Calculated properties

Formula, Space group, Case, Functional, "Closest tantalum–phosphorus distance, charge state +2 [Å]", "Δr(Ta) from the lattice site, q = +2 [Å]", "Closest tantalum–phosphorus distance, charge state +1 [Å]", "Δr(Ta) from the lattice site, q = +1 [Å]", "Closest tantalum–phosphorus distance, charge state 0 [Å]", "Δr(Ta) from the lattice site, q = 0 [Å]"
zinc-blende GaP, F-43m, Ta on Ga's site, DD-RSH-CAM, 2.39, 0.11, 2.40, 0.09, 2.41, 0.04